Computed values

Formula  Symmetry  System  Method  Result
tetragonal Nb3Ge2  No. 127  (100) surface, t_film = 3.4 Å  optB88-vdW  density of states within about 0.2 eV of the Fermi level 1.129 states/eV per atom
hexagonal CrIr2  No. 189  (10-10) surface, t_film = 6.2 Å  BLYP  density of states within about 0.2 eV of the Fermi level 1.308 states/eV per atom; spin polarisation near the Fermi level 18.63 %; largest spin moment on one atom 2.287 μB
monoclinic Fe2Pt4Pd3  No. 12  (100) surface, t_film = 8.2 Å  PBEsol  density of states within about 0.2 eV of the Fermi level 0.854 states/eV per atom; spin polarisation near the Fermi level -20.14 %
tetragonal Zr2PdGa  No. 123  (110) surface, t_film = 6.4 Å  HSE06  density of states within about 0.2 eV of the Fermi level 0.629 states/eV per atom